{"compound": "Li4CdGe2Te2Se5", "space_group": "P1", "method": "HSE", "calculated bandgap energy [eV]": 2.5}
{"compound": "Cs₆ZrTeF₈", "space_group": "Fm3̄m", "method": "r²SCAN+rVV10", "E_f [eV per atom]": -3.1}
{"compound": "Be₂GaAl₃O₈", "space_group": "P2₁/c", "method": "r²SCAN", "theoretical density [g/cc]": 4.22, "energy above the convex hull of competing phases [meV/atom]": 17, "cohesive energy of the solid [eV per atom]": 6.13}
{"compound": "Ba₃In₂WO₉", "space_group": "P3̄m1", "method": "r²SCAN", "E_f [eV per atom]": -2.6}
{"compound": "Rb₃Na(TeO₃)₂", "space_group": "P3̄", "method": "HSE", "calculated bandgap energy [eV]": 4.8}
{"compound": "VTcSi₄(111) slab", "space_group": "Cmmm", "method": "r²SCAN", "surface energy σ [J m-2]": 2.2}
{"compound": "Tl₃PaF₈(111) slab", "space_group": "Pm3̄m", "method": "r²SCAN", "surface energy σ [J m-2]": 0.1}
{"compound": "CaBe2Te2", "space_group": "R-3m", "system": "(10-14) surface", "method": "r²SCAN+rVV10", "surface energy σ [J m-2]": 0.4}
{"compound": "Hf9C2N8", "space_group": "P-1", "method": "r²SCAN", "compression modulus [GPa]": 247}
{"compound": "CuGaGe2P4", "space_group": "Pc", "method": "r²SCAN+rVV10", "shear modulus G [GPa]": 60, "elastic modulus [GPa]": 149}
{"compound": "Cu4TeSe", "space_group": "P3m1", "method": "r²SCAN", "volume per atom [Å³/atom]": 18}
{"compound": "Zr10Te11", "space_group": "P3m1", "system": "no spin", "method": "r²SCAN", "E_f [eV per atom]": -1.0}